When an N vacancy near the Si3N4/Al0.25Ga0.75N interface, polar faces of Al0.25Ga0.75N (5.0 Å into the amorphous Si3N4 from interface 1, the metal face, (0001), of Al0.25Ga0.75N against Si3N4, at a site bonded to 3 Si, Fermi level at the VBM of Al0.25Ga0.75N, against N2 molecules) is calculated with r²SCAN (remark: one site in one model; includes a wider rearrangement of the stack; not checked against measurements), the ΔE_f, charge state +1 is -2.44 eV, the ΔE_f, charge state 0 is -0.40 eV and the ΔE_f, charge state -1 is 2.37 eV. When the aqueous cleavage of the B-O bond of [B(OH)3-OSiH3]⁻ (a cluster model of borosilicate glass) by HF (3 further explicit waters, etchant at 1 mol/L, dissociative path) is calculated with ωB97M-V/SMD//B3LYP-D4 (remark: this method missed its lab check), the contribution of the gas-phase electronic energy to Δ‡G at T = 25 °C is 69.0 kJ mol⁻¹, the continuum solvation component of the Gibbs free energy barrier at 25 °C is -35.4 kJ mol⁻¹, the ZPE contribution to ΔG‡ at 25 °C is -4.1 kJ mol⁻¹, the thermal enthalpy part of the Gibbs energy barrier at 25 °C is -0.9 kJ mol⁻¹ and the −TΔS contribution to ΔG‡ at 25 °C is 4.2 kJ mol⁻¹. We ran r²SCAN on magnesium at the boron position neighboring a nitrogen antisite on the boron site in hexagonal boron nitride (at the experimental lattice parameters, charge state +1) and found that its Bader partial charge q on one nitrogen atom lying 1.0 Å from the defect center is -0.84 e, its Bader charge on a single N atom at 1.8 Å from the defect centre, the lower of 2 distinct values there is -2.15 e, its Bader charge of one N atom 1.8 Å from the defect center (higher value of the 2 types at that distance) is 0.06 e, its Bader partial charge q on one nitrogen atom lying 2.2 Å from the defect center is -1.17 e, its avg. Bader charge (2 B sites, 2.3 Å from defect center) is 2.20 e and its Bader partial charge q on one nitrogen atom lying 2.4 Å from the defect center is -2.20 e. We ran HISS on a regular Ge-Ge bond with an added N atom near the GeO2/Ge(001) interface (distance from interface 1 into the Ge: 1.1 Å) (remark: one site in one model; not checked against measurements) and found that its E_b(N) at constant q = 0 (vs. free N atom, E_b > 0 means bound) is 3.09 eV. When an In atom (bonded to 5 O; 2.93 Å from the defect) at interstitial H (charge +1; as a hydroxyl; nearest metals Zn at 2.4 Å, Zn at 2.5 Å, Zn at 2.5 Å, In at 2.6 Å and Zn at 2.6 Å) in amorphous In-Zn-O with In:Zn = 1:2 is calculated with HSE06 on r2SCAN geometries (remark: such values missed their lab check, which had only other elements; a learned potential made the glass), the ¹¹⁵In quadrupolar coupling constant C_Q is 259 MHz. We ran harmonic transition-state theory on r2SCAN+rVV10//rev-vdW-DF2 on the reaction Si3H8* → SiH3SiHSiH3* + H* on Ru/Si-terminated CsCl-type RuSi(110) precovered with 7.2 Cl per nm² (0.97 nm² cell) (remark: the same calculation in rev-vdW-DF2 missed its lab check on clean surfaces' barriers; the surface itself rearranges; the layer rearranges into a higher form than its reference, and a lower one may exist; an adsorbate has partly split; an adsorbed state may be short-lived; the barrier may be too high, as the path starts above the reactants' lowest state) and found that its 300 °C reverse rate constant per site at unit coverages, log10(k/s⁻¹) is 5.3. We ran GGA-PBEsol on polar orthorhombic (Pca21) Hf0.25Zr0.75O2 with Al on 6.25% of the cation sites and compensating vacancies on 1.56% of the O sites (stress-free, one quasi-random Zr23Hf7Al2O63 cell) (remark: not checked against measurements) and found that its average high-frequency dielectric constant ε_∞ is 5.30. When Cu(Me-amd) adsorbed on Al-terminated θ-CuAl2(001) precovered with 2.2 Me-amd per nm² (1.83 nm² cell, Me-amd: N,N'-dimethylacetamidinate) is calculated with optB88-vdW//rev-vdW-DF2 (remark: the same calculation in rev-vdW-DF2 missed its lab check on clean surfaces; the surface itself rearranges; it may split as it lands; the layer has a lower arrangement that the search missed), the surface binding energy of the adsorbate, E_b (negative if bound) is -4.40 eV. When the H2 adsorbate on Rh(100) is calculated with optB88-vdW//rev-vdW-DF2 (remark: the same calculation in rev-vdW-DF2 missed its lab check; some starts fell apart, so it may be short-lived), the surface binding energy of the adsorbate, E_b (negative if bound) is -0.07 eV. When Ti on Al's site in Al2SbAs (P-4m2) (an ordered alloy) is calculated with HSE, the shortest Ti–As separation, defect charge +1 is 2.49 Å, the off-center distance of the Ti dopant, charge state +1 is 0.14 Å, the shortest Ti–As separation, defect charge 0 is 2.54 Å, the off-center distance of the Ti dopant, charge state 0 is 0.20 Å, the shortest Ti–As separation, defect charge -1 is 2.59 Å and the off-center distance of the Ti dopant, charge state -1 is 0.14 Å. We ran HSE06+D3(BJ) on an O vacancy near the interface of amorphous HfO2 on single-layer MoS2 (molecular O2 reference state, Fermi level at E_v of the MoS2 monolayer, site bonded to 3 Hf lying 6.1 Å into amorphous HfO2 from interface 2) (remark: one site in one model; not converged with the cell's size; a lower structure may be missing; not checked against measurements) and found that its ΔE_f, charge state +2 is -0.28 eV. When the aqueous cleavage of the Al-N bond of AlCl2(H2O)-NH2 (a cluster model of AlN) by HF (3 further explicit waters, etchant at 1 mol/L, a path on which the metal first binds the new group) is calculated with PBE0-D3(BJ)/SMD//B3LYP-D4 (remark: this method missed its lab check; the change with temperature is unreliable; the metal has fewer neighbors than in many solids, so may react far more easily than its film; the metal may hold too few waters; ωB97M-V's barriers on metals are below measured ones), the base-10 logarithm of the per-bond Eyring rate in s⁻¹ at 80 °C and an etchant concentration of 1 mol L⁻¹ is 4.8.